Computed values

We ran r2SCAN+D3(BJ)-ATM on CaMgSc4In6 [C2/m] and found that its formation energy per atom is -0.44 eV/atom.
We ran PBEsol on FeCo2Al4 [I4/mmm] and found that its formation energy per atom is -0.44 eV/atom.
We ran HSE06 on KLi2Cu3P2 [R-3m] and found that its formation energy per atom is -0.43 eV/atom.
We ran WC on TiTaV2Ge2 [P4mm] (remark: doubtful: it includes the strain energy of another functional's geometry) and found that its formation energy per atom is -0.53 eV/atom.